DFT results

formula	space group	case	theory	remark	result
zirconium monosulfide (ZrS)	-	thin (100)-oriented layer, about 9 Å thick	HSE06 hybrid DFT	-	N(E) within ~0.2 eV of EF 0.421 states/eV per atom
CaHf2Ir2(100) surface	I4/mmm	6.6 Å film	HSE06 hybrid DFT	-	N(E) within ~0.2 eV of EF 0.641 states/eV per atom
TiVMo2N4(11-20) surface	P3m1	5.6 Å film	HSE06 hybrid DFT	-	N(E) within ~0.2 eV of EF 0.313 states/eV per atom
V2Al3	P4/m	-	DFT (PBEsol)	-	N(E) within ~0.2 eV of EF 0.709 states/eV per atom; G_Hill 79.45 GPa; modulus of elasticity (Hill average) 200.7 GPa; c11 233.9 GPa; c12 78.80 GPa; c13 113.9 GPa
Ti3WNi2	P4/mmm	(110) surface, 4.4 Å film	HSE06 hybrid DFT	doubtful	N(E) within ~0.2 eV of EF 0.825 states/eV per atom
LaRhAgGa2	P4/nmm	-	DFT (PBEsol)	-	N(E) within ~0.2 eV of EF 0.567 states/eV per atom
La2WMoC3	Cm	-	DFT (PBEsol)	-	N(E) within ~0.2 eV of EF 0.409 states/eV per atom; G_Hill 78.75 GPa; modulus of elasticity (Hill average) 199.4 GPa; Hill-averaged Poisson ratio 0.266; speed of sound (longitudinal, polycrystalline) 5.299 km s⁻¹; aggregate shear-wave velocity VS 2.992 km s⁻¹
Hf2AlSi2(100) surface	Immm	3.8 Å film	HISS	doubtful: the cells may differ in a second way, such as a distortion that only some of them made, so their differences needn't come from the stated change	N(E) within ~0.2 eV of EF 0.492 states/eV per atom
AgSn4Sb5(100) surface	I4/mmm	8.5 Å film	HSE06 hybrid DFT	-	N(E) within ~0.2 eV of EF 0.227 states/eV per atom
AgInSn(11-20) surface	R3m	5.0 Å film	HSE06 hybrid DFT	doubtful	N(E) within ~0.2 eV of EF 0.409 states/eV per atom
La2Ni2Ga	Cmmm	-	rev-vdW-DF2	-	N(E) within ~0.2 eV of EF 0.716 states/eV per atom
YPd2Si(10-10) surface	P63/mmc	7.3 Å film	HISS	-	N(E) within ~0.2 eV of EF 0.578 states/eV per atom
WRu2Al(110) surface	Fm-3m	8.6 Å film	vdW-DF-cx	-	N(E) within ~0.2 eV of EF 0.680 states/eV per atom
LaPt4CuGa2(11-20) surface	R-3m	4.2 Å film	r2SCAN meta-GGA	doubtful	N(E) within ~0.2 eV of EF 0.472 states/eV per atom
NbV2(10-10) surface	P63/mmc	4.4 Å film	WC	-	N(E) within ~0.2 eV of EF 1.792 states/eV per atom
Fe3Pt2	-	thin (001)-oriented layer, about 9 Å thick ({100} on the underlying cubic axes)	vdW-DF-cx+SOC	-	N(E) within ~0.2 eV of EF 0.993 states/eV per atom; maximum atom-resolved spin moment 2.940 Bohr magnetons; magnitude of the largest atomic orbital magnetic moment 0.087 Bohr magnetons
CrRu2(010) surface	Pnma	4.0 Å film	vdW-DF2	-	N(E) within ~0.2 eV of EF 1.251 states/eV per atom; spin polarisation near the Fermi level 19.97 %; maximum atom-resolved spin moment 2.031 Bohr magnetons
TaPt(100) surface	Pmma	16.1 Å film	DFT (PBEsol)	-	N(E) within ~0.2 eV of EF 0.658 states/eV per atom
PtAuAg2(11-20) surface	R-3m	5.6 Å film	DFT (PBEsol)	doubtful	N(E) within ~0.2 eV of EF 0.531 states/eV per atom
bismuth (Bi)	P63/mmc	(0001) surface, 10.4 Å film	r2SCAN meta-GGA	doubtful	N(E) within ~0.2 eV of EF 0.368 states/eV per atom
LaAuGaAl2	-	thin (100)-oriented layer, about 9 Å thick ({100} on the underlying tetragonal axes)	BEEF-vdW	-	N(E) within ~0.2 eV of EF 0.626 states/eV per atom
Y2AuZn	Fm-3m	(110) surface, 10.0 Å film	DFT (PBEsol)	-	N(E) within ~0.2 eV of EF 0.732 states/eV per atom
MgZrN2	-	thin (001)-oriented layer, about 11 Å thick ({11-20} on the underlying hexagonal axes), with Cu for the outermost Mg	HSE06 hybrid DFT	-	N(E) within ~0.2 eV of EF 0.045 states/eV per atom
PtNiCu6	C2/m	-	WC	-	N(E) within ~0.2 eV of EF 0.417 states/eV per atom